When cubic AlLiK₂F₆ is calculated with DFT-PBE, the E_form is -3.21 eV atom⁻¹.
We ran MACE-MPA-0+D3(BJ) (machine-learned potential) on InCuSSe (Cc, no. 9) and found that its E_form is -0.48 eV atom⁻¹.
We ran DFT-PBE on NiCsCl₃ (P6₃/mmc, no. 194) and found that its E_form is -1.26 eV atom⁻¹.
When Sc₂GaIn₃N₆ (Cm, no. 8) is calculated with MACE-MPA-0 (machine-learned potential), the E_form is -0.60 eV atom⁻¹.